First-principles data

a two-atom system of uncharged P and Ir in free space (lowest electronic state found, positive if the Ir end is positive) was studied in scalar-relativistic r2SCAN, where its dipole moment (0.6 Å apart) equals 0.52 D, its dipole moment (0.7 Å apart) equals 1.52 D, its dipole moment (0.8 Å apart) equals 1.71 D, its dipole moment (0.9 Å apart) equals 3.20 D, its dipole moment (1 Å apart) equals -1.38 D and its dipole moment (1.1 Å apart) equals -0.93 D.